| compound | system | functional | N-H distance at the transition state (a bond that the reaction breaks) [Å] | lower bound on the transition state's imaginary frequency [cm-1] |
|---|---|---|---|---|
| Cu(111) clean surface | reaction NH2* → NH* + H* (ligand's decomposition on a metal; following NH3 → NH2* + H), in-plane supercell area 0.88 nm² | r2SCAN+rVV10 | 1.60 | 1132 |